DFT results

Task: estimate the r²SCAN+U+rVV10 result for Rb2MgMnCl6 (space group R-3m).
Answer: maximum integrated spin magnetization within an atomic sphere 4.47 μB